Computed values

r²SCAN+rVV10 predicts that SiF4 adsorbed on Si0.5Ge0.5(100)-(2×1), with one H on each dimer atom (coverage 0.82 per nm², intact) (remark: one random arrangement of the alloy) has a shortest nonbonded distance from adsorbate F to surface Ge of 3.33 Å and a largest change in Si-F bond length on adsorption of 0.005 Å.